Simulation summary

clean Cu(111), reaction Hf(MeCp)2Me2 → Hf(MeCp)2Me* + Me* (Hf(MeCp)2Me2 = dimethylbis(methylcyclopentadienyl)hafnium) at a full inhibitor layer of butanethiol (bound by BuSH → C4H9S* + ½ H2; 6.1 per nm²), less one molecule per cell,, 1.48 nm² cell by optB88-vdW//r2SCAN+rVV10 (remark: not checked against measurements; a higher saddle may lie on the way; a surface atom is drawn up, over an unknown barrier; from a constrained structure, not a true saddle; its electronic state is in doubt; the inhibitors move aside, over an unknown barrier) => E_TS relative to the separated reactants 2.23 eV, E_a from the adsorbed state 3.15 eV, shift of the transition-state energy by the inhibitor, inhibited less uninhibited surface, each at its best site 2.33 eV
bare Ru(0001), reaction Ru(tmm)(CO)3 → C7H5O3Ru* + H* (by C-H scission; Ru(tmm)(CO)3 = tricarbonyl(trimethylenemethane)ruthenium) at a full inhibitor layer of benzoic acid (bound by PhCOOH → C7H5O2* + ½ H2; 1.9 per nm²), 1.57 nm² cell by optB88-vdW//r2SCAN+rVV10 (remark: not checked against measurements; the inhibitors move aside, over an unknown barrier) => E_TS relative to the separated reactants 1.36 eV, shift of the transition-state energy by the inhibitor, inhibited less uninhibited surface, each at its best site 4.08 eV, ΔE_r for forming the adsorbed products from the non-interacting reactants 1.08 eV
clean Co(0001), reaction Ru(EtCp)2 → Ru(EtCp)* + EtCp* (Ru(EtCp)2 = bis(ethylcyclopentadienyl)ruthenium) at a full inhibitor layer of butylphosphonic acid (bound by BuPO3H2 → PC4H10O3* + ½ H2; 5.4 per nm²), 1.47 nm² cell by optB88-vdW//r2SCAN+rVV10 (remark: not checked against measurements; a surface atom is drawn up, over an unknown barrier; the top may be a constrained point on the way into the layer) => E_TS relative to the separated reactants 4.36 eV, shift of the transition-state energy by the inhibitor, inhibited less uninhibited surface, each at its best site 4.81 eV
bare Mo(110), reaction [C3H4F3S]* + MoCl5 → Cl* + [C3H4F3S]MoCl4 at a full inhibitor layer of CF3C2H4SH (bound by CF3C2H4SH → C3H4SF3* + ½ H2; 5.9 per nm²), 1.54 nm² cell by r2SCAN+rVV10 (remark: not checked against measurements; a structure isn't fully relaxed; the top may be a constrained point on the way into the layer) => E_TS relative to the separated reactants 4.01 eV
bare W(110), reaction Si(OH)(OtBu)3 → Si(OH)(OtBu)2* + OtBu* (Si(OH)(OtBu)3 = tris(tert-butoxy)(hydroxy)silane) at a full inhibitor layer of butanethiol (bound by BuSH → C4H9S* + ½ H2; 6.1 per nm²), less one molecule per cell,, 1.48 nm² cell by rev-vdW-DF2//r2SCAN+rVV10 (remark: not checked against measurements; a surface atom is drawn up, over an unknown barrier; from a constrained structure, not a true saddle; the reference layer relaxed to a lower form) => E_TS relative to the separated reactants 6.77 eV, E_a from the adsorbed state 7.42 eV, shift of the transition-state energy by the inhibitor, inhibited less uninhibited surface, each at its best site 8.25 eV
(0001)-oriented wurtzite ZnO with a hydroxyl-terminated surface carrying 5.6 bridged OH groups/nm², reaction [C4H9S]* + Hf(NMe2)4 → NMe2* + [C4H9S]Hf(NMe2)3 (Hf(NMe2)4 = tetrakis(dimethylamido)hafnium) at a full inhibitor layer of butanethiol (bound by BuSH + OH* → C4H9S* + H2O; 5.5 per nm²), 1.44 nm² cell by r2SCAN+rVV10 (remark: not checked against measurements; from a constrained structure, not a true saddle; the polar slab has an unscreened field) => E_TS relative to the separated reactants 5.99 eV, E_a from the adsorbed state 6.55 eV
wurtzite-type CoO(0001) surface with a bridging OH coverage of 5.7 nm⁻² (model of the native oxide of Co), reaction MoO2Cl2 → MoO2Cl* + Cl* at a full inhibitor layer of acetylacetone (enol) (bound by Hacac + OH* → C5H7O2* + H2O; 2.8 per nm²), 1.40 nm² cell by r2SCAN+rVV10 (remark: not checked against measurements; a lower path may exist; from a constrained structure, not a true saddle; its electronic state is in doubt; the top may be a constrained point on the way into the layer) => E_TS relative to the separated reactants -0.76 eV, shift of the transition-state energy by the inhibitor, inhibited less uninhibited surface, each at its best site 1.72 eV
amorphous Si3N4, surface groups: 4.3 NH2/nm² + 4.3 NH/nm², reaction N-[C6H12BO2]* + HfCl4 → N-HfCl3* + [C6H12BO2]Cl at a full inhibitor layer of pinacolborane (bound by HBpin + H* → BC6H12O2* + H2; 1.7 per nm²), less one molecule per cell,, 1.16 nm² cell by r2SCAN+rVV10 (remark: not checked against measurements; its edge-sharing tetrahedra may be unusually reactive; one patch of a glass that a learned potential made; the slab has a lower form) => E_TS relative to the separated reactants 0.31 eV, E_a from the adsorbed state 2.36 eV, ΔE_r for forming the adsorbed products from the non-interacting reactants -0.46 eV, ΔE_r for non-interacting reactants going to non-interacting products 0.25 eV
clean Pt(111), reaction C2H3O2* + H2O → AcOH + OH* at a full inhibitor layer of acetic acid (bound by AcOH → C2H3O2* + ½ H2; 7.2 per nm²), 1.67 nm² cell by rev-vdW-DF2//r2SCAN+rVV10 (remark: r2SCAN+rVV10 missed its lab check on layers' densities and losses; a higher saddle may lie on the way) => E_TS relative to the separated reactants 0.21 eV
a-InGaZnO4 (6.9 OH/nm²), reaction O-H* + Ru(tmm)(CO)3 → O-Ru(CO)3(tmm·H)* (Ru(tmm)(CO)3 = tricarbonyl(trimethylenemethane)ruthenium) at a full inhibitor layer of aniline (bound by aniline + OH* → C6H6N* + H2O; 4.3 per nm²), less one molecule per cell,, 1.16 nm² cell by optB88-vdW//r2SCAN+rVV10 (remark: not checked against measurements; one patch of a glass that a learned potential made; the slab has a lower form) => E_TS relative to the separated reactants 1.15 eV, E_a from the adsorbed state 2.05 eV, shift of the transition-state energy by the inhibitor, inhibited less uninhibited surface, each at its best site 1.00 eV
a-HfO2 (6.7 OH/nm²), reaction Hf(NMe2)4 → HfC8H24N4(H)* (in which the surface's O-H bond parts, with what it took from the surface in brackets; Hf(NMe2)4 = tetrakis(dimethylamido)hafnium) at a full inhibitor layer of (3-aminopropyl)triethoxysilane (bound by APTES + H* → SiC7H18NO2* + C2H6O; 1.7 per nm²), less one molecule per cell,, 1.19 nm² cell by ωB97M-V//r2SCAN+rVV10 (remark: not checked against measurements; from a constrained structure, not a true saddle; one patch of a glass that a learned potential made; the reference layer relaxed to a lower form) => E_TS relative to the separated reactants -1.19 eV, E_a from the adsorbed state 0.39 eV
a-Al2O3 (7.2 OH/nm²), reaction O-[C4H11Si]* + MoO2Cl2 → O-MoOCl2(O[C4H11Si])* at a full inhibitor layer of butylsilane (bound by SiH3(nBu) + H* → SiC4H11* + H2; 2.7 per nm²), less one molecule per cell,, 1.11 nm² cell by r2SCAN+rVV10 (remark: not checked against measurements; an unconfirmed saddle; one patch of a glass that a learned potential made; the slab has a lower form; the top may be a constrained point on the way into the layer) => E_TS relative to the separated reactants -0.21 eV, E_a from the adsorbed state 0.59 eV
bare TiN(100) surface, reaction Si2Cl6 → SiCl3* + SiCl3* at a full inhibitor layer of aniline (bound by aniline → C6H6N* + ½ H2; 4.5 per nm²), 1.78 nm² cell by rev-vdW-DF2//r2SCAN+rVV10 (remark: not checked against measurements; a higher saddle may lie on the way; other bonds change too; the inhibitors move aside, over an unknown barrier) => E_TS relative to the separated reactants 2.72 eV, shift of the transition-state energy by the inhibitor, inhibited less uninhibited surface, each at its best site 5.01 eV
bare TiC(100) surface, reaction [C4H9S]* + Hf(NMe2)4 → NMe2* + [C4H9S]Hf(NMe2)3 (Hf(NMe2)4 = tetrakis(dimethylamido)hafnium) at a full inhibitor layer of butanethiol (bound by BuSH → C4H9S* + H*; 2.5 per nm²), 1.21 nm² cell by r2SCAN+rVV10 (remark: not checked against measurements; from a constrained structure, not a true saddle; the true top may be higher) => E_TS relative to the separated reactants 0.39 eV, E_a from the adsorbed state 1.30 eV
amorphous MoO3, OH coverage 4.1 nm⁻² (native MoOx model), reaction O-[C3H9Si]* + MoCl5 → O-MoCl4* + [C3H9Si]Cl at a full inhibitor layer of (dimethylamino)trimethylsilane (bound by SiMe3(NMe2) + H* → SiC3H9* + C2H7N; 2.7 per nm²), less one molecule per cell,, 1.46 nm² cell by optB88-vdW//r2SCAN+rVV10 (remark: not checked against measurements; may be too low, as electrons probably enter the slab's coarsely sampled conduction band; one patch of a glass that a learned potential made) => E_TS relative to the separated reactants 1.55 eV, E_a from the adsorbed state 2.91 eV
amorphous SiO2 with 4.1 OH per nm², reaction [C7H5O2]* + MoCl5 → Cl* + [C7H5O2]MoCl4 at a full inhibitor layer of benzoic acid (bound by PhCOOH + OH* → C7H5O2* + H2O; 3.4 per nm²), less one molecule per cell,, 1.45 nm² cell by optB88-vdW//r2SCAN+rVV10 (remark: not checked against measurements; one patch of a glass that a learned potential made; the slab has a lower form) => E_TS relative to the separated reactants 0.60 eV, E_a from the adsorbed state 2.09 eV, ΔE_r for forming the adsorbed products from the non-interacting reactants -0.67 eV, ΔE_r for non-interacting reactants going to non-interacting products 0.32 eV